Computed values

Meep, on r²SCAN+U with the gap of HSE06 gives WCoPb2O6 (C2/m) a wire-grid polarisation extinction ratio for 248 nm light of 37.0 dB and a transmittance of the wire-grid polariser at a wavelength of 248 nm of 35 %.